Compound; Space group; Case; Theory; Remark; Result; experiment
rhombohedral Zr3Sn2N2; R-3m; -; r2SCAN meta-GGA; -; "shear modulus μ 88 GPa; E-modulus 217 GPa"; -
ZrAl2Si; I-4m2; -; r2SCAN with the RPA's correction; -; mean formation energy of a set of vacancies (RPA-corrected) 0.72 eV; -
monoclinic SrCa3Ti4O12; Pm; -; r2SCAN meta-GGA; -; atomic volume 11.4 Å3/atom; -
K2Pt2In; C2/c; (11-1) surface; RPBE; relaxed again to a b axis 7% longer than its try's; "RPBE ΔE_ads(*O) 0.54 eV; RPBE E_ad(CO) -1.58 eV; relative adsorption energy E_ad(O) − E_ad(CO) at the RPBE level 2.12 eV"; -
SrCaSiO4; Pnma; -; HSE06 hybrid DFT; -; net magnetic moment μ 0.00 μB per atom; -
2H-MoTe2; P6_3/mmc; neutral Te vacancy, Te-rich growth conditions; r2SCAN+rVV10; -; defect formation enthalpy ΔH_f 2.84 eV; -
monoclinic RbTaV2O8; P2/c; -; r2SCAN+rVV10; -; formation energy per atom -2.69 eV per atom; -
Cs3Ta2As4O12Cl; R-3; -; r2SCAN meta-GGA; -; "density ρ 4.66 g cm⁻³; cohesive energy 5.00 eV per atom"; -
rhombohedral Rb2Ba2Ca3H12(01-15); R-3; -; r2SCAN meta-GGA; -; specific surface energy 0.44 J m⁻²; -
hexagonal PtRhO2; P6_3/mmc; -; r2SCAN meta-GGA; -; net magnetic moment μ 0.00 μB per atom; -
ScZr2Cu2; I4/mmm; -; PBEsol, with faces that a learned potential relaxed and DFT didn't; -; E_form of a 5 nm particle from MLFF-relaxed slabs not re-relaxed in DFT 0.085 eV per atom; -
B3 MgSe; -; -; r2SCAN meta-GGA; -; formation energy per atom -1.47 eV per atom; MgSe (phase not stated): formation enthalpy -272.9 kJ/mol